First-principles data

When Bi incorporated on the Si sublattice ($\mathrm{Bi_{Si}}$) in orthorhombic titanium disilicide [Fddd] is calculated with r2SCAN, the Bader charge on Bi is -0.43 e, the Bi magnetic moment is 0 μB, the defect relaxation volume is 14.3 Å3, the d$_{min}$(Bi-Ti) is 2.65 Å and the d$_{min}$(Bi-Si) is 2.74 Å.